Ba3Ir2O9 (P-6m2) was studied in HSE06, where its calculated direct band gap equals 2.16 eV, its mass per unit volume equals 7.43 g cm⁻³ and its energy above the convex hull of competing phases equals 15 meV atom⁻¹.
Within r2SCANh, NdTiTaO6 (Pna21) (remark: 4f levels left out) is found to have a calculated direct band gap of 4.47 eV and a calculated Eg^SOC of 4.45 eV.
CuN3Zr2 (R-3m) was studied in HSE06, where its calculated direct band gap equals 2.55 eV.
Within HSE06, O2Pd (Pa-3) is found to have a calculated direct band gap of 1.15 eV.
Ba3Mn2O8 (R-3m) was studied in r2SCAN+U, where its calculated direct band gap equals 2.16 eV.
Within r2SCANh, Bi2Ti2O7 (Cc) is found to have a calculated direct band gap of 3.82 eV, a calculated Eg^SOC of 3.43 eV, a mass per unit volume of 7.30 g cm⁻³ and an energy above the convex hull of competing phases of 19 meV atom⁻¹. In the lab, Bi2Ti2O7 (Fd-3m) shows a band gap of 3.0 eV. In the lab, Bi2Ti2O7 (pyrochlore, Fd-3m) shows a band gap of 2.8 eV (approximate).
Within HSE06, rock-salt AgF (Fm-3m) is found to have a calculated direct band gap of 3.05 eV. Measurements on AgF (Fm-3m) find a smallest direct gap of 4.63 eV (single crystal, direct transition at zone centre).
Within r2SCANh, KNa2AgAu2Se3 (C2/m) is found to have a calculated direct band gap of 2.91 eV, a calculated Eg^SOC of 2.82 eV, a mass per unit volume of 5.34 g cm⁻³ and an energy above the convex hull of competing phases of 46 meV atom⁻¹.
AlSb (P-421m) was studied in HSE06, where its calculated direct band gap equals 1.60 eV. As measured, AlSb (F-43m) has a smallest direct gap of 2.22 eV (300 K, optical).
gamma-H2Mg was studied in HSE06, where its calculated direct band gap equals 4.85 eV, its mass per unit volume equals 1.47 g cm⁻³ and its energy above the convex hull of competing phases equals -219 meV atom⁻¹. In the lab, H2Mg (β, rutile type, P42/mnm) shows a density of 1.42 g/cm³ (calculated from unit cell).
Within HSE06, Bi2InK2RbS6 (P-3m1) is found to have a calculated direct band gap of 2.60 eV.
Within HSE06, Hg2NbO6Sb (C2) is found to have a calculated direct band gap of 3.14 eV and a mass per unit volume of 6.51 g cm⁻³.
HfNNbO3 (P21) was studied in r2SCAN, where its calculated direct band gap equals 2.95 eV.
Cu4SnP10 (R3m) was studied in HSE06, where its calculated direct band gap equals 1.59 eV, its mass per unit volume equals 4.11 g cm⁻³ and its energy above the convex hull of competing phases equals -20 meV atom⁻¹.
InN4NaWZn (Pc) was studied in HSE06, where its calculated direct band gap equals 3.50 eV, its mass per unit volume equals 6.51 g cm⁻³ and its energy above the convex hull of competing phases equals 18 meV atom⁻¹.
double perovskite La2MgO6Ti was studied in HSE06, where its calculated direct band gap equals 4.94 eV.
Si2Te3 (Cm) was studied in HSE06, where its calculated direct band gap equals 2.79 eV, its mass per unit volume equals 3.43 g cm⁻³ and its energy above the convex hull of competing phases equals 12 meV atom⁻¹. In the lab, Si2Te3 (P-31c) shows a density of 4.39 g/cm³. In the lab, Si2Te3 (hexagonal, P-31c) shows a band gap of 1.89 eV.
Within HSE06, Cs2TlAs7 (P212121) is found to have a calculated direct band gap of 1.37 eV.
orthorhombic polyethylene (CH2) was studied in HSE06+D3, where its calculated direct band gap equals 7.88 eV and its mass per unit volume equals 1.07 g cm⁻³.
MnSe2Zn (I-42d) was studied in HSE06, where its calculated direct band gap equals 2.85 eV, its mass per unit volume equals 4.72 g cm⁻³ and its energy above the convex hull of competing phases equals 7 meV atom⁻¹. Experiment gives Zn0.5Mn0.5Se (alloy, wurtzite, P63mc) a density of 4.7869 g/cm³ (X-ray density, X-ray diffraction).
As2Se3 (C2/m) was studied in HSE06+D3, where its calculated direct band gap equals 1.08 eV, its mass per unit volume equals 5.76 g cm⁻³ and its energy above the convex hull of competing phases equals -32 meV atom⁻¹. In experiments on As2Se3 (amorphous), the density is 4.63 g/cm³. In experiments on As2Se3 (phase not stated), the smallest direct gap is 2.2 eV (single crystal, optical absorption and photoconduction).
ordered Rb0.5Na0.5MoO2 (P2/m) was studied in r2SCAN+U, where its calculated direct band gap equals 2.92 eV.
Within r2SCAN, As2S10Zn5 (C222) is found to have a calculated direct band gap of 1.55 eV.
Within HSE06, Ga2GeTe4 (I4) is found to have a calculated direct band gap of 1.05 eV and a calculated Eg^SOC of 0.81 eV.